DFT results

With DFT-PBE, we obtain for ZnV2O6 [C2] (+1.5% uniaxial strain along [001], other dimensions held) (remark: doubtful) a direction-averaged hole mass mh (harmonic mean) of 3.091 m_0.

Calculations on GeSi2O6 [C2] (+2.4% axial strain along [001] at fixed cross-section) with DFT (LDA) (remark: doubtful) yield a direction-averaged hole mass mh (harmonic mean) of 3.785 m_0.

Calculations on Cu2GaAlSe4 [I-4] (-1% uniaxial strain along [001]) with DFT-PBE yield a direction-averaged hole mass mh (harmonic mean) of 0.187 m_0.

Calculations on Lu3AsSe3 [R3m] with DFT-PBEsol yield a direction-averaged hole mass mh (harmonic mean) of 0.439 m_0.

Calculations on GaScCu2O4 [P312] with WC yield a direction-averaged hole mass mh (harmonic mean) of 2.994 m_0.

With DFT-PBEsol, we obtain for α-Sr3P2O8 a direction-averaged hole mass mh (harmonic mean) of 2.023 m_0, a Hill-averaged shear modulus GH of 47.23 GPa, a polycrystalline Young's modulus (Hill) of 121.5 GPa, a C11 of 153.0 GPa and a C12 of 64.59 GPa.

Calculations on TiHf3O8 [C222] (+1% (001) biaxial strain) with DFT-PBE (remark: doubtful) yield a direction-averaged hole mass mh (harmonic mean) of 3.175 m_0.

With DFT-PBEsol, we obtain for BaTiO2S [Pm] (-2.4% uniaxial strain along [010]) a direction-averaged hole mass mh (harmonic mean) of 0.669 m_0.

Calculations on GeSi3O8 [C2] (+2.4% (001) biaxial strain) with DFT-PBEsol yield a direction-averaged hole mass mh (harmonic mean) of 2.279 m_0, a strain energy of 1.722 meV atom⁻¹ and a ⟨σ∥⟩ (tension positive) of 1.120 GPa.

With DFT-PBE, we obtain for In3Al2P5 [R3m] (+1.2% biaxial strain in the (0001) plane) a direction-averaged hole mass mh (harmonic mean) of 0.214 m_0, a strain energy of 3.065 meV atom⁻¹ and a ⟨σ∥⟩ (tension positive) of 1.688 GPa.

With mBJ, we obtain for SnTiPb2O6 [P4/mmm] (remark: doubtful) a direction-averaged hole mass mh (harmonic mean) of 0.600 m_0.

With mBJ, we obtain for magnesium tin nitride (MgSnN2) [P3m1] (remark: doubtful) a direction-averaged hole mass mh (harmonic mean) of 0.712 m_0.

With DFT-PBEsol, we obtain for Ga2Al2SbPAs2 [Aem2] a direction-averaged hole mass mh (harmonic mean) of 0.163 m_0 and a total energy with respect to the Fmm2-ordered phase of 9.788 meV atom⁻¹.

With DFT (LDA), we obtain for perovskite caesium cadmium fluoride (-1.6% (001) biaxial strain) (remark: doubtful) a direction-averaged hole mass mh (harmonic mean) of 0.893 m_0.

Calculations on α-trisilicon tetranitride [P31c] (-1% uniaxial strain parallel to [0001]) with GFN1-xTB (tight binding) (remark: doubtful) yield a direction-averaged hole mass mh (harmonic mean) of 2.605 m_0.

With DFT-PBEsol, we obtain for yavapaiite-type BaGeP2O8 [C2/m] (remark: doubtful) a direction-averaged hole mass mh (harmonic mean) of 2.117 m_0.

With DFT-PBE, we obtain for ZnMg3O4 [R-3m] (-3% (0001) biaxial strain) a direction-averaged hole mass mh (harmonic mean) of 1.105 m_0, a strain energy of 21.42 meV atom⁻¹ and a ⟨σ∥⟩ (tension positive) of -12.14 GPa.

Calculations on AlGa3O6 [Cm] (-1.5% uniaxial strain parallel to [001]) with DFT-PBEsol (remark: doubtful) yield a direction-averaged hole mass mh (harmonic mean) of 4.164 m_0.

With DFT-r2SCAN, we obtain for rock-salt rubidium iodide [Fm-3m] a direction-averaged hole mass mh (harmonic mean) of 1.217 m_0.

With DFT-PBEsol, we obtain for Ca3GeS [Pnma] a direction-averaged hole mass mh (harmonic mean) of 0.780 m_0, a Hill-averaged shear modulus GH of 22.27 GPa, a polycrystalline Young's modulus (Hill) of 57.08 GPa, a relative total energy (Imma phase taken as zero) of -61.95 meV atom⁻¹ and a Poisson's ratio (Hill) of 0.282.

Calculations on HfTiO4 [I-4m2] (+1.5% biaxial strain in the (110) plane, other dimensions held) with DFT (LDA) (remark: doubtful) yield a direction-averaged hole mass mh (harmonic mean) of 2.595 m_0.

Calculations on Li3PS2Se2 [Fmm2] (-4.5% uniaxial strain along [001]) with DFT-PBE yield a direction-averaged hole mass mh (harmonic mean) of 1.101 m_0, a strain energy of 1.447 meV atom⁻¹ and a stress along the uniaxial loading direction (positive for tension) of -0.476 GPa.

With DFT-r2SCAN, we obtain for TiZrHf2O8 [I-42m] a direction-averaged hole mass mh (harmonic mean) of 1.645 m_0.

With DFT-PBE, we obtain for scandium orthotantalate (ScTaO4) [P-4m2] (under 10 GPa) a direction-averaged hole mass mh (harmonic mean) of 1.089 m_0.

With DFT-r2SCAN, we obtain for lanthanum dititanate (La2Ti2O7) [Cmc21] (+2.4% shear, axes [010] and [100]) (remark: doubtful) a direction-averaged hole mass mh (harmonic mean) of 3.534 m_0.

With DFT-PBEsol, we obtain for InAlSb2 [P-4m2] (-1% uniaxial strain along [100]) a direction-averaged hole mass mh (harmonic mean) of 0.080 m_0, a strain energy of 0.669 meV atom⁻¹ and a stress along the uniaxial loading direction (positive for tension) of -0.676 GPa.

With WC, we obtain for a two-dimensional structure of Sn2TiS4Se2 (remark: doubtful: the gap is so narrow that the bands may be inverted) a direction-averaged hole mass mh (harmonic mean) of 0.303 m_0.

With WC, we obtain for Mo2S3Se [P3m1] a direction-averaged hole mass mh (harmonic mean) of 0.778 m_0.

Calculations on SnSi3O8 [Immm] with DFT-PBE yield a direction-averaged hole mass mh (harmonic mean) of 1.397 m_0 and a total energy with respect to the Cmmm-ordered phase of 7.993 meV atom⁻¹.

Calculations on SnGe3S4 [Pm] with DFT (LDA) yield a direction-averaged hole mass mh (harmonic mean) of 0.429 m_0.

Calculations on Na2Se [P63/mmc] (at 0.5 GPa) with DFT-PBE yield a direction-averaged hole mass mh (harmonic mean) of 0.380 m_0.

With DFT (LDA), we obtain for a two-dimensional structure of moly disulfide (MoS2) (biaxial in-plane strain ε = +2.4%) a direction-averaged hole mass mh (harmonic mean) of 1.968 m_0.